DFT results

1. adsorbed Mn2 cluster on otherwise adsorbate-free wurtzite ZnO(10-10), most stable configuration found, no reaction with the surface: r2SCAN+rVV10 (remark: this method missed its lab check) binding energy per atom relative to free atoms (positive = bound) 2.64 eV